Simulation summary

- Ag4In5 (space group No. 12): DFT (LDA) density of states N(E) averaged over approximately E_F ± 0.4 eV 0.320 states/eV per atom
- Co3Ga2Ge2 (space group Immm), Rh substituting for Co (8-fold site), 6.67% Rh: DFT-r2SCAN density of states N(E) averaged over approximately E_F ± 0.4 eV 0.521 states/eV per atom
- InAu2Sb (space group No. 123): TM density of states N(E) averaged over approximately E_F ± 0.4 eV 0.412 states/eV per atom
- HfTaS2Te2 (space group No. 156), Br_Te (next to 3 Ta), dopant: Br, 12.5%: rev-vdW-DF2 density of states N(E) averaged over approximately E_F ± 0.4 eV 0.460 states/eV per atom
- TiV2Ir (space group No. 216), Ti_V^0 (next to 4 Ti and 4 V), supercell of 32 atoms: DFT-PBEsol density of states N(E) averaged over approximately E_F ± 0.4 eV 0.835 states/eV per atom
- PdNiCuIn2 (space group P3m1), neutral Cu-on-Pd antisite (next to 3 Cu, 5 In and 3 Ni), 30-atom cell: r2SCAN+rVV10 density of states N(E) averaged over approximately E_F ± 0.4 eV 0.464 states/eV per atom
- Pt4PdS8 (space group No. 166): GFN1-xTB (tight binding) density of states N(E) averaged over approximately E_F ± 0.4 eV 0.251 states/eV per atom
- Ta3Mn (space group No. 223), V_Mn^0, supercell of 32 atoms: DFT-r2SCAN density of states N(E) averaged over approximately E_F ± 0.4 eV 0.933 states/eV per atom
- MnCo2InN (space group No. 10), Sn_In, substitution level 1/6: DFT-PBEsol (remark: not the ground state; doubtful) density of states N(E) averaged over approximately E_F ± 0.4 eV 0.889 states/eV per atom, spin polarisation near the Fermi level -22.38 %, total magnetic moment per cell 7.635 μ_B, largest atomic spin magnetic moment 2.001 μ_B
- PdAu4Ag4 (space group No. 139): DFT (LDA) density of states N(E) averaged over approximately E_F ± 0.4 eV 0.264 states/eV per atom
- TaIr2Cu (space group I4/mmm), Pd substituting for Ir, 1 in 16: MGGAC density of states N(E) averaged over approximately E_F ± 0.4 eV 0.455 states/eV per atom
- Sr2Pt4GaAl3 (space group No. 115): DFT (LDA) density of states N(E) averaged over approximately E_F ± 0.4 eV 0.483 states/eV per atom
- CaY3Zr2N6 (space group No. 12): DFT-PBEsol density of states N(E) averaged over approximately E_F ± 0.4 eV 0.141 states/eV per atom
- Y4SnN2S (space group No. 187): r2SCAN+SOC density of states N(E) averaged over approximately E_F ± 0.4 eV 0.319 states/eV per atom
- Ca2YAu3 (space group No. 65): vdW-DF2 density of states N(E) averaged over approximately E_F ± 0.4 eV 0.616 states/eV per atom
- Sr2MnReSi2 (space group No. 115): DFT-r2SCAN density of states N(E) averaged over approximately E_F ± 0.4 eV 0.611 states/eV per atom, spin polarisation near the Fermi level -4.05 %, isotropic shear modulus μ (Hill approximation) 23.61 GPa, VRH Young's modulus 54.64 GPa, largest atomic spin magnetic moment 3.302 μ_B, Poisson's ratio (Voigt–Reuss–Hill average) 0.157
- Ba3Nb4O12 (space group No. 229), Ba_Nb^0, supercell of 38 atoms: r2SCAN-L density of states N(E) averaged over approximately E_F ± 0.4 eV 0.082 states/eV per atom
- NiAs-type AlAs (space group P63/mmc), Co substituting for Al, 1 in 18: DFT-HSE06 density of states N(E) averaged over approximately E_F ± 0.4 eV 0.135 states/eV per atom
- ZrTaAlC (space group Imm2): DFT-HSE06 density of states N(E) averaged over approximately E_F ± 0.4 eV 0.263 states/eV per atom
- Fe2NiGa (space group No. 139), Si_Ga, substitution level 1/9: DFT-r2SCAN density of states N(E) averaged over approximately E_F ± 0.4 eV 0.715 states/eV per atom, spin polarisation near the Fermi level -52.22 %, total magnetic moment per cell 46.91 μ_B, largest atomic spin magnetic moment 2.607 μ_B
- Ta3MoGa2C2 (space group No. 156), Li_Ga (next to 6 Ga and 6 Ta), substitution level 1/8: DFT-HSE06 density of states N(E) averaged over approximately E_F ± 0.4 eV 0.315 states/eV per atom
- A15 V3Au (space group Pm-3n), Pd substituting for Au, 1 in 8: r2SCAN+D3(BJ)-ATM density of states N(E) averaged over approximately E_F ± 0.4 eV 1.064 states/eV per atom, spin polarisation near the Fermi level 22.02 %, total magnetic moment per cell 14.76 μ_B, largest atomic spin magnetic moment 0.569 μ_B
- Ba2AgAuSb2 (space group P-6m2), Si substituting for Sb (next to 3 Ag), 1 in 8: rVV10 density of states N(E) averaged over approximately E_F ± 0.4 eV 0.253 states/eV per atom
- Al3N2As (space group No. 186), Zn_Al (next to 4 N), substitution level 1/24: DFT (LDA) density of states N(E) averaged over approximately E_F ± 0.4 eV 0.094 states/eV per atom
- RuNiCu2Al4 (space group No. 38): AM05 density of states N(E) averaged over approximately E_F ± 0.4 eV 0.318 states/eV per atom
- RhZn2Ga (space group No. 123), Cu_Rh, substitution level 1/8: DFT-r2SCAN density of states N(E) averaged over approximately E_F ± 0.4 eV 0.333 states/eV per atom
- melanothallite (Cu2OCl2): v2-sregTM density of states N(E) averaged over approximately E_F ± 0.4 eV 0.694 states/eV per atom
- ZrTiSe4 (space group No. 10), Pt_Ti, substitution level 1/4: DFT-PBEsol density of states N(E) averaged over approximately E_F ± 0.4 eV 0.248 states/eV per atom
- Ti8Sn (space group No. 139), V_Ti^0 (next to 1 Sn and 11 Ti), supercell of 27 atoms: DFT-r2SCAN density of states N(E) averaged over approximately E_F ± 0.4 eV 1.247 states/eV per atom
- L12 NbRu3: HISS density of states N(E) averaged over approximately E_F ± 0.4 eV 0.824 states/eV per atom
- Y2GaSi2 (space group P4/mbm), Cu substituting for Ga, 1 in 6: DFT-PBEsol density of states N(E) averaged over approximately E_F ± 0.4 eV 0.346 states/eV per atom
- CaTi2O4 (space group No. 63), Ba_Ca, substitution level 1/6: HISS density of states N(E) averaged over approximately E_F ± 0.4 eV 0.047 states/eV per atom